Simulation summary

According to rev-vdW-DF2, the surface reaction NH(ads) → H(ads) + N(ads) on Rh(100) (remark: not checked against measurements) has an energy of reaction with all species adsorbed separately of 0.20 eV.
According to rev-vdW-DF2, cyclo[CH(SiCl2)CHCHCHCH]* → cyclo[CH(SiCl)CHCHCHCH]* + Cl* on the Mo/Si-terminated tetragonal MoSi2(110) surface (remark: not checked against measurements) has an energy of reaction with all species adsorbed separately of -0.02 eV.
According to r2SCAN+rVV10//rev-vdW-DF2, the reaction Si3H8* → SiH3SiH2SiH2* + H* on Si-terminated PtSi(011) (axes b < a < c) precovered with 3.8 CH2CHCH2 per nm² (lateral cell area: 1.58 nm²) (remark: not checked against measurements) has an energy of reaction with all species adsorbed separately of -0.56 eV.
At the RPBE//r2SCAN+rVV10 level, the reaction Al(CH3)3(g) → Al(CH3)2* + CH3* (dissociative adsorption; the two halves go to neighbouring atoms of two dimers in one row) at whichever two nearby dimer atoms give the lowest path (bare Si and bare Si) on adsorbate-free Si(001)-(2 × 1) (lateral cell size 2.36 nm²) (remark: not checked against measurements; a state with two lone dangling bonds may have a lower, spin-polarized form) shows a ΔE_rxn (separated reactants → product) of -1.42 eV.
At the r2SCAN+rVV10 level, the reaction SiHCl2* → SiHCl* + Cl* (decomposition of an adsorbed fragment; the group's Cl moves to a surface Ge atom that is three or more bonds from its site, and its Si atom bonds to a surface Ge atom that is two bonds from its site) at the two atoms of one dimer (Ge-SiHCl2 and Ge-H) on clean Ge(001)-(2×1) apart from the reaction site (lateral cell area of 2.56 nm²) (remark: not checked against measurements; the reference surface relaxed to a lower form) shows a reaction energy for forming the product at the most favorable site found of 0.01 eV.
At the optB88-vdW//rev-vdW-DF2 level, the step Ir(1,3-CHD)* ⟶ Ir* + 1,3-CHD* on the (100) surface of Ir (chd: 1,3-cyclohexadiene) (remark: this method puts whole depositions too far uphill) shows an energy of reaction with all species adsorbed separately of -0.08 eV.
At the optB88-vdW//rev-vdW-DF2 level, SiH2SiH2SiH2(ads) → SiH2SiH2(ads) + SiH2(ads) on Mo5Si3(110) with Si termination (remark: not checked against measurements) shows an energy of reaction with all species adsorbed separately of 0.24 eV.
At the HSE06-D3(BJ)//r2SCAN+rVV10 level, the reaction O-SiH2(NEt2)* + O → O-SiH2(NEtCHMe)* + OH (hydrogen abstraction by a radical; following O-H* + SiH2(NEt2)2 → O-SiH2(NEt2)* + HNEt2; the grafted Si is bonded to one O of the surface) on hydroxylated α-cristobalite SiO2(101) (single silanols, 4.9 OH/nm²) (lateral cell size 1.63 nm²) (remark: not checked against measurements) shows a reaction energy after byproduct desorption, relative to the separated reactants of -0.44 eV.